Computed values

At the PET-MAD-S 1.6 (machine-learned potential) level, SrAuGaN (P4/nmm) shows a Hill shear modulus of 18.69 GPa, a VRH Young's modulus of 51.99 GPa, an elastic stiffness c11 of 83.35 GPa, an elastic stiffness c12 of 71.75 GPa, an elastic stiffness c13 of 73.51 GPa and an elastic stiffness c33 of 128.3 GPa. According to HSE06 hybrid DFT, SrCaLa4In2N2 (I4/mmm) (+3.6% uniaxial strain along [110]) (remark: without LO-TO splitting) has a highest phonon wavenumber at q = 0 (without LO–TO splitting) of 393 1/cm. At the DFT-LDA level, GaAl4PAs4 (Imm2) (at 6 GPa) shows an atomic volume of 20 Å^3/atom. At the SevenNet-0 (machine-learned potential) level, MnP-type PtGe (Pnma) (+1.5% biaxial strain in the (100) plane, other dimensions held) (remark: without LO-TO splitting) shows a highest phonon wavenumber at q = 0 (without LO–TO splitting) of 192 1/cm. According to DFT (PBEsol), Mg2LaTaSe6 (R-3) (remark: without LO-TO splitting) has a highest phonon wavenumber at q = 0 (without LO–TO splitting) of 241 1/cm. According to r2SCAN meta-GGA, Zn4SSe2Te (Pmm2) (remark: doubtful) has a directional harmonic mean hole mass ⟨1/mh*⟩⁻¹ of 0.452 mₑ. At the RS-DDH level, PbCdSSe (P63mc) (at 1 GPa) shows a calculated minimum direct band gap of 2.090 eV. At the DFT-LDA level, Zr3Si5 (P-62m) shows a mean density of states in a window of roughly ±0.2 eV centred on EF of 0.528 states/eV per atom.